## GeSi3 (space group #10), P_Si (next to 1 Ge and 3 Si), 1 in 24
DFT (LDA) results
remark: doubtful: it includes the strain energy of another functional's geometry
substitution energy: 0.17 eV

## MgCd5Te6 (space group #156), Zn_Cd (site 4 of 5), 1 in 15
PET-OMat-S (machine-learned potential) results
substitution energy: 0.02 eV

## Ti2TaWSi4 (space group #25)
DFT (LDA) results
near-Fermi-level density of states (DOS, window half-width ≈ 0.4 eV): 0.493 states/eV per atom

## SnSi3C4 (space group #215), Ga_Sn, 1 in 8
revPBE+D3(BJ) results
remark: doubtful
cell spin magnetic moment: 0.933 Bohr magnetons